Compound & Space group & Case & Functional & Remark & Result \\
\hline
intermetallic Nb$_6$Mo$_5$Co & Immm, orthorhombic & - & DFT-PBEsol & - & average volume per atom 15.9 Å³ per atom \\
Ag4TiGeSe2Te4 & Cm & - & DFT-PBEsol & - & E$_{form}$ -0.18 eV/atom \\
intermetallic CrRh$_3$ & Pm$\bar{3}$m, cubic & - & PBEsol+SOC & - & computed E$_g$ 0.00 eV \\
cesium potassium uranium bromide CsKUBr$_6$ & F$\bar{4}$3m, cubic & +1.5% biaxial strain in (111), no Poisson relaxation & HSE03 & doubtful: the cells may be in different spin or electronic states, so their differences needn't come from the stated change & maximum spin magnetic moment on a single atom 2.043 μB \\
perovskite TlMnF$_3$ & - & ε_[001] = +2%, uniaxial & DFT-PBEsol & - & computed E$_g$ 1.67 eV \\
Kr & P63/mmc & - & HSE06+D3 & doubtful & reciprocal of the direction-averaged inverse hole effective mass 3.014 mₑ \\
K2In2O2TeS & Pmm2 & - & r²SCAN+rVV10 & - & mean density of states in a window of roughly ±0.2 eV centred on E$_F$ 0.169 states/eV per atom \\
intermetallic Pd$_7$In & I4/mmm, tetragonal & - & MACE-MPA-0 (machine-learned potential) & - & lowest ω$_{opt}$(Γ) (< 0 if imaginary) 92.61 cm-1 \\
cesium ruthenium oxide Cs$_3$RuO$_4$ & I4/mmm, tetragonal & - & WC & doubtful: it includes the strain energy of another functional's geometry & E$_{form}$ -1.27 eV/atom \\
intermetallic RuCuZn$_2$ & P4/mmm, tetragonal & - & DFT-PBEsol & - & mean density of states in a window of roughly ±0.4 eV centred on E$_F$ 0.595 states/eV per atom; ΔE vs. Fm$\bar{3}$m order 7.705 meV atom⁻¹ \\
scandium yttrium gallium nitride Sc$_3$Y$_2$Ga$_2$N$_7$ & R3m, rhombohedral & using the Sc$_3$In$_2$Ga$_2$N$_7$ cell parameters & DFT-PBEsol & - & computed lowest direct bandgap 0.888 eV \\
PtAg3Cu4 & Pmm2 & +1.5% biaxial strain in the (100) plane, other dimensions held & EAM (force field) & - & E$_{strain}$ 4.912 meV atom⁻¹; average in-plane stress (σ$_{xx}$ + σ$_{yy}$)/2 (tensile > 0) 3.533 GPa \\
calcium zirconium lead oxide CaZrPb$_2$O$_6$ & F$\bar{4}$3m, cubic & - & DFT (r2SCAN) & doubtful & reciprocal of the direction-averaged inverse hole effective mass 1.527 mₑ \\
titanium cobalt germanide TiCoGe & Pnma, orthorhombic & - & SevenNet-l3i5 (machine-learned potential) & - & lowest ω$_{opt}$(Γ) (< 0 if imaginary) 83.99 cm-1 \\
intermetallic MoCo$_2$Pt & I4/mmm, tetragonal & at 2.5 GPa & EAM (force field) & doubtful & average volume per atom 12.9 Å³ per atom \\
lanthanum yttrium bismuth telluride La$_2$YBiTe$_2$ & Imm2, orthorhombic & ε_[001] = +2.4%, uniaxial & AM05 & - & mean density of states in a window of roughly ±0.2 eV centred on E$_F$ 0.592 states/eV per atom \\